Computed values

monoclinic HfTl₂I₄Br₂ (C2/m) by r2SCAN+rVV10 -> absolute value of the nuclear quadrupole coupling constant of bromine 77.1 MHz, highest ν_NQR(Br) 38.6 MHz
monoclinic PuCdSr₂O₆ (P2₁/c) by HSE06 -> computed lowest direct bandgap 2.66 eV
rhombohedral ZnNaHSe (R-3m) by r2SCAN -> distance between the nearest zinc and hydrogen atoms 1.61 Å, distance between the nearest sodium and hydrogen atoms 2.44 Å, distance between the nearest zinc and selenium atoms 2.48 Å, distance between the nearest sodium and selenium atoms 3.01 Å
tetragonal AuSr₈Sb₅ (I-4) by r2SCAN+rVV10 shifted to the HSE06 gap -> n_⊥c (λ = 589 nm) 3.64, n (E ∥ c, λ = 589 nm) 3.71
tetragonal InBiSbO₆ (P4₂nm) by r2SCAN -> In 5p orbital occupancy per atom 0.7, indium 5p band centre (filled states only, Fermi level at zero) -4.56 eV, Sb 5s orbital occupancy per atom 0.7, antimony 5s band centre (filled states only, Fermi level at zero) -9.16 eV, Sb 5p orbital occupancy per atom 1.1, antimony 5p band centre (filled states only, Fermi level at zero) -5.69 eV
orthorhombic Au₆Cu₅Ge (Cmmm) by r2SCAN -> Cu 3d orbital occupancy per atom 9.8, copper 3d band centre (filled states only, Fermi level at zero) -2.53 eV, Au 5d orbital occupancy per atom 9.7, gold 5d band centre (filled states only, Fermi level at zero) -4.88 eV, Ge 4s orbital occupancy per atom 1.7, germanium 4s band centre (filled states only, Fermi level at zero) -8.59 eV
monoclinic GaMgSr (C2/m) by r2SCAN -> Ga 4s orbital occupancy per atom 1.5, gallium 4s band centre (filled states only, Fermi level at zero) -5.98 eV, Ga 4p orbital occupancy per atom 3.3, gallium 4p band centre (filled states only, Fermi level at zero) -1.57 eV
monoclinic InAg₅F₈ (C2/m) by r2SCAN -> elastic stiffness constant C44 6.9 GPa, elastic stiffness constant C55 3.6 GPa, elastic stiffness constant C66 3.3 GPa, elastic stiffness constant C15 -3.9 GPa, elastic stiffness constant C25 -3.0 GPa, elastic stiffness constant C35 -5.7 GPa
tetragonal AuAg₂SiS₄ (I-42m) by r2SCAN -> Ag 4d orbital occupancy per atom 9.8, silver 4d band centre (filled states only, Fermi level at zero) -3.39 eV, Au 5d orbital occupancy per atom 9.6, gold 5d band centre (filled states only, Fermi level at zero) -3.46 eV, Si 3p orbital occupancy per atom 2.2, S 3p orbital occupancy per atom 4.7
Zr10Ge7 (P-31m) by r2SCAN -> color coordinate L* 74, CIE 1976 a* coordinate 0.00, CIELAB b* (+ yellow, − blue) 1, chroma C* 1
La3IrBiO (P21/m) by r2SCAN+rVV10 -> DOS(E_F) 0.61 per eV per atom
tetragonal IrRu₄Sc₅ (P4/mmm) by r2SCAN -> real relative permittivity (n² − k²) at 633 nm 2.7, imaginary part of the relative permittivity at 633 nm 7.9